Calculated properties

- Cu8Si(110) slab in I4/mmm, 16.0 Å film: HSE06 (remark: doubtful: it includes the strain energy of another functional's geometry) surface energy 1.50 J/m2
- V3Mo3Al in P-1, (010) surface, 11.3 Å film: HSE06 electronic DOS in a window of about ±0.2 eV centered on the Fermi energy 0.524 states/eV per atom
- TaNbMo2C2 in P3m1, B(i)^0 defect, 24-atom cell, from the pure elements: r2SCAN formation energy E_f 0.33 eV
- TiCuAu8 in C2/m: SG4 (remark: doubtful: it includes the strain energy of another functional's geometry) formation energy per atom -0.15 eV per atom
- GaAl5As5Sb in P3m1, Al(Ga)^0 defect, 48-atom cell: GAM calculated widest DOS gap near the Fermi level EF 0.246 eV, calculated ε(lowest unoccupied) − ε(highest occupied) 0.246 eV
- GaAl2PSb2(100) slab in Imm2, 4.2 Å film: N12-SX calculated bandgap energy 2.26 eV
- CoNiCu2 in R3m, (11-20) surface, 5.0 Å film: LDA work function Φ 4.38 eV
- Fe14AlSi in P4/mmm, Ni substituting for Fe (site 3 of 5), 1 in 28: r²SCAN+rVV10 electronic DOS in a window of about ±0.4 eV centered on the Fermi energy 0.608 states/eV per atom, spin polarization near the Fermi level -44.23 %, total spin magnetic moment of the cell 70 μ_B, maximum atom-resolved spin moment 2.817 μ_B
- Pb4SnTe5 in I4/mmm: PBEsol ΘD (elastic) 192.4 K
- Cd4ZnSSe4 in R3m: LDA electron effective mass 0.04 m₀
- ZnIn2S4 in P63mc: rev-vdW-DF2 lattice parameter a 3.897 angstrom, c 24.62 angstrom, crystallographic density Dx 4.340 g/cm^3, average nearest-neighbour interatomic distance 2.459 angstrom, mean interlayer distance 12.31 angstrom; vs measured: a = 3.85, c = 24.68 Å (polytype IIb, 300 K); ZnIn2S4 ((III)a layered polytype, R3m): density 4.38 g/cm³
- Hf4SSe3Te4 in Pm: rev-vdW-DF2 electronic DOS in a window of about ±0.4 eV centered on the Fermi energy 0.180 states/eV per atom
- Heusler ScPd2Al(110) slab, 8.9 Å film: PET-MAD-S 1.6 (machine-learned potential) surface energy 1.38 J/m2
- Hf3Ti2N5 in I4/mmm: HSEsol electronic DOS in a window of about ±0.4 eV centered on the Fermi energy 0.329 states/eV per atom
- Ge3Si in R-3, As(Si) defect, 1 in 16: r²SCAN+rVV10 substitution energy 0.07 eV
- La3NiSi3(010) slab in Imm2, 6.5 Å film: PBEsol work function Φ 3.57 eV
- ScHfTe4 in P2/m, atomically thin sheet, 1 layer: LDA (VWN) electronic DOS in a window of about ±0.2 eV centered on the Fermi energy 0.365 states/eV per atom
- FrLuS2(11-20) slab in R-3m, 4.0 Å film: HSE06 average nearest-neighbour interatomic distance 2.839 angstrom, slab thickness between the outermost nuclei 2.953 angstrom, separation of the closest pair of atoms 2.558 angstrom
- Ca2HfZrSb4 in P2/m, Bi(Sb) defect (next to 3 Ca, 1 Hf and 2 Zr), 1 in 16: r²SCAN+SOC electronic DOS in a window of about ±0.4 eV centered on the Fermi energy 0.221 states/eV per atom
- Y3PtZn2(10-10) slab in P-3m1, 8.5 Å film: LDA electronic DOS in a window of about ±0.2 eV centered on the Fermi energy 0.831 states/eV per atom
- CdZn3STe3 in Pm, Hg(Cd) defect, 1 in 4: HSE06 calculated widest DOS gap near the Fermi level EF 1.547 eV, calculated ε(lowest unoccupied) − ε(highest occupied) 1.547 eV
- MnFe3Ni2(110) slab in P4mm, 4.0 Å film: r2SCAN electronic DOS in a window of about ±0.2 eV centered on the Fermi energy 0.638 states/eV per atom, spin polarization near the Fermi level -47.81 %, maximum atom-resolved spin moment 4.070 μ_B
- SrPtO3 in R-3: r²SCAN+D3(BJ) formation energy per atom -1.64 eV per atom
- TaCo7 in Fm-3m, Co(Ta)^0 defect, 32-atom cell: r2SCAN electronic DOS in a window of about ±0.4 eV centered on the Fermi energy 0.760 states/eV per atom, spin polarization near the Fermi level -62.56 %, total spin magnetic moment of the cell 44.85 μ_B, maximum atom-resolved spin moment 2.079 μ_B
- TiCu9In2 in C2/m, neutral Cu-on-In antisite, 36-atom cell: PBEsol electronic DOS in a window of about ±0.4 eV centered on the Fermi energy 0.536 states/eV per atom
- Cs3Rb2I5 in C2/m, (100) surface, 15.3 Å film: LDA ionization potential (IP) 4.96 eV
- C15 RbBi2, K atom occupying a Rb lattice site, 12.5% K: r2SCAN (remark: doubtful: the k-mesh, or the interpolation on it, may be too coarse) electronic DOS in a window of about ±0.4 eV centered on the Fermi energy 0.282 states/eV per atom
- L21 Co2FeAl, Li(Co) defect, 25% Li: r2SCAN electronic DOS in a window of about ±0.4 eV centered on the Fermi energy 0.403 states/eV per atom, spin polarization near the Fermi level -19.57 %, total spin magnetic moment of the cell 8.948 μ_B, maximum atom-resolved spin moment 2.905 μ_B
- Mg2Cd3S4Se(100) slab in Imm2, 8.2 Å film: HSE03 ionization potential (IP) 6.63 eV
- AlB2-type ZrB2: MS-B86bl (remark: doubtful: it includes the strain energy of another functional's geometry) formation energy per atom -1.04 eV per atom; vs measured: formation enthalpy -322.59 kJ/mol, or -1.1145 eV/atom (298 K)
- SrAu3Si2 in P-1, Al(Si) defect (6-fold site), 1 in 8: r²SCAN+SOC electronic DOS in a window of about ±0.4 eV centered on the Fermi energy 0.343 states/eV per atom
- Ti5Ni3 in Im-3m: PBEsol GH 26.81 GPa, Hill-averaged Young's modulus 76.01 GPa, C11 201.4 GPa, C12 129.7 GPa, C44 22.04 GPa, Hill-averaged Poisson ratio 0.417